{"formula": "Hg7SeSTe5", "sg": "Cm", "xc": "DFT (PBE)", "remark": "doubtful: it includes the strain energy of another functional's geometry", "alloy formation enthalpy from the Cm parent compounds Hg7S2Te5 and Hg7Se2Te5 [meV per atom]": 0.101}